r²SCAN+rVV10 gives a single Mo adatom on one layer of pseudomorphic Zn on Cu(100) (remark: not checked against measurements; the adatom is metastable, as it's lower once it enters or rearranges the surface; the adatom is partly embedded, or the surface buckles under it; probably depends on the cell's size; the added element's arrangement is assumed) an activation energy for adatom exchange with a surface atom of 0.588 eV.